According to DFT-r2SCAN, a scandium atom occupying a vanadium lattice site in a sheet of VF4 (vanadium tetrafluoride) (sublattice concentration 1/4) has a work function of 8.49 eV.
According to PET-OMAD-S (machine-learned potential), the (100) surface of RuAl2 (space group I4/mmm) (15.6 Å film) has a surface energy of 2.52 J/m2.
At the DFT-PBE level, Ga3Al2P4As (space group Imm2) (remark: without LO-TO splitting) shows a highest zone-center phonon frequency of 431 cm-1.
According to DFT-PBE, a neutral barium vacancy in double perovskite Ba2LuNbO6 (periodic cell with 30 atoms) has a mean outward shift of the defect site's first shell of neighbours of 0.078 Å and a largest shift of a host atom of 0.123 Å.